Computed values

Compound; Space group; System; lab value; Theory; Remark; Result
rhombohedral Sb; R-3m; -; C44 = 39.6 GPa (trigonal, single crystal, 298 K); GGA-PBE; -; elastic stiffness coefficient c44 28.06 GPa
Cd3InAlO6; R3m; -; -; SevenNet-l3i5 (machine-learned potential); -; "elastic stiffness coefficient c44 19.70 GPa; isotropic Poisson ratio (VRH) 0.399; speed of sound (longitudinal, polycrystalline) 5.173 km s⁻¹; speed of sound (shear waves, polycrystal) 2.119 km s⁻¹; Debye temperature derived from elastic moduli 294.7 K"
ordered In0.5Al0.5Sb; P-4m2; on the lattice of GaAlSb2; -; PET-OMat-S (machine-learned potential); -; "elastic stiffness coefficient c44 27.68 GPa; isotropic Poisson ratio (VRH) 0.363; speed of sound (longitudinal, polycrystalline) 4.187 km s⁻¹; speed of sound (shear waves, polycrystal) 1.941 km s⁻¹; Debye temperature derived from elastic moduli 209.2 K"
TaCr5N6; P-6m2; -; -; PET-OMat-S (machine-learned potential); -; elastic stiffness coefficient c44 135.1 GPa
Pb2Mo; P6_222; -; -; GGA-PBE; doubtful; "elastic stiffness coefficient c44 40.54 GPa; isotropic Poisson ratio (VRH) 0.309; speed of sound (longitudinal, polycrystalline) 3.368 km s⁻¹; speed of sound (shear waves, polycrystal) 1.772 km s⁻¹; Debye temperature derived from elastic moduli 208.7 K"
ordered Al0.5Ga0.5N; P3m1; -; -; SevenNet-l3i5 (machine-learned potential); -; "elastic stiffness coefficient c44 91.44 GPa; isotropic Poisson ratio (VRH) 0.261; empirically predicted hardness HV 15.60 GPa; speed of sound (longitudinal, polycrystalline) 8.297 km s⁻¹; speed of sound (shear waves, polycrystal) 4.720 km s⁻¹; Debye temperature derived from elastic moduli 698.9 K"
Al2NiRu; P4/mmm; -; -; SevenNet-l3i5 (machine-learned potential); -; "elastic stiffness coefficient c44 32.23 GPa; isotropic Poisson ratio (VRH) 0.389; speed of sound (longitudinal, polycrystalline) 5.795 km s⁻¹; speed of sound (shear waves, polycrystal) 2.466 km s⁻¹; Debye temperature derived from elastic moduli 352.4 K"
ordered Ba0.5Sr0.5RuO3; P4/mmm; -; -; SevenNet-0 (machine-learned potential); -; "elastic stiffness coefficient c44 61.68 GPa; isotropic Poisson ratio (VRH) 0.337; speed of sound (longitudinal, polycrystalline) 5.621 km s⁻¹; speed of sound (shear waves, polycrystal) 2.788 km s⁻¹; Debye temperature derived from elastic moduli 396.0 K"
YInN2; P4/mmm; -; -; PET-OMat-S (machine-learned potential); -; elastic stiffness coefficient c44 98.87 GPa
Ta5C2N3; R-3m; -; -; PET-OMat-S (machine-learned potential); -; elastic stiffness coefficient c44 117.2 GPa
wurtzite CdS; P63mc; -; C44 = 14.9 GPa, Poisson's ratio = 0.38 (hexagonal, 293 K, polycrystal average from single-crystal data), longitudinal speed of sound = 4500 m/s, or 4.5 km/s (hexagonal, point group 6mm, single crystal, extensional mode), transverse speed of sound = 1800 m/s (hexagonal, class 6mm, piezoelectrically stiffened shear mode v4D), Debye temperature = 215 K (hexagonal); PET-OMAD-S+D3(BJ) (machine-learned potential); -; "elastic stiffness coefficient c44 13.40 GPa; isotropic Poisson ratio (VRH) 0.390; speed of sound (longitudinal, polycrystalline) 4.137 km s⁻¹; speed of sound (shear waves, polycrystal) 1.755 km s⁻¹; Debye temperature derived from elastic moduli 204.7 K"
Al2GaIn3P6; P3m1; -; -; GFN1-xTB (tight binding); -; "elastic stiffness coefficient c44 26.76 GPa; isotropic Poisson ratio (VRH) 0.310; empirically predicted hardness HV 4.535 GPa; speed of sound (longitudinal, polycrystalline) 5.384 km s⁻¹; speed of sound (shear waves, polycrystal) 2.824 km s⁻¹; Debye temperature derived from elastic moduli 325.9 K"